Computed values

* CoNiCuAl3 (Pmmm, #47), SL with (m, n) = (1, 1): GGA-PBEsol average distance between Co and its 8 nearest neighbours 2.478 angstrom
* MnFe3Co3Pt (Pmm2, #25), SL with (m, n) = (1, 1): GGA-PBEsol average distance between Co and its 8 nearest neighbours 2.475 angstrom